According to LDA, Sc₂Ge₂SeS₄ [P3m1, No. 156] has a hole effective mass (harmonic mean over directions) of 0.533 m₀. At the PBE+D3(BJ) level, SnSi₃O₈ [C2, No. 5] shows a computed Eg of 3.61 eV. According to LDA, a neutral Zr vacancy (VZr) in HfZrN₂ [P-6m2, No. 187] (36-atom cell, from the pure elements) (remark: doubtful: it includes the strain energy of another functional's geometry) has a formation enthalpy of 4.89 eV. At the r2SCAN level, Cd3ZnHgSeTe4 [C222] shows a ΔEf of -0.52 eV atom⁻¹. At the r²SCAN+D3(BJ) level, HfZrSe₂Te₂ [P-3m1, No. 164] shows an a-axis length of 3.864 angstrom and a unit-cell parameter c of 12.96 angstrom. At the PBEsol level, a neutral Zn vacancy (VZn) (site 5 of 7) in MgZn₇O₈ [P3m1, No. 156] (48-atom cell) shows an average outward breathing displacement of the defect's nearest neighbours of 0.236 angstrom and a largest displacement magnitude among host-lattice atoms of 0.252 angstrom. According to PBEsol, Sb at the Ge position (SbGe) in SiGe [Imm2, No. 44] (under +1.2% of biaxial strain in the (110) plane, 1 in 16) has a ΔE_sub of 0.95 eV. At the PBE level, the (11-20) ScTe₂Sb₃Se surface [R3m, No. 160] (6.2 Å film) shows an avg. NN distance rNN of 2.816 angstrom, a height difference between the highest and lowest nuclei in the film of 5.584 angstrom and a smallest interatomic separation of 2.577 angstrom. According to HSE06, a 2D form of Sn₄SO₃ (remark: doubtful) has an E_vac − E_CBM of 3.15 eV. At the HSEsol level, a 2D form of Bi₂Te₃ [R-3m, No. 166] (2 layers) shows a computed minimum vertical band gap of 0.844 eV. As measured, bulk Bi2Te3 (R-3m) has a smallest direct gap of 0.18 eV. According to PET-MAD-S 1.6 (machine-learned potential), the (11-20) Ga₂AlP₃ surface [P3m1, No. 156] (5.8 Å film) has a γ_surf of 0.98 J/m^2. According to PBEsol, HfMoAs₄ [Cm, No. 8] has an a-axis length of 9.324 angstrom, a cell length b of 3.354 angstrom and a unit-cell parameter c of 7.838 angstrom.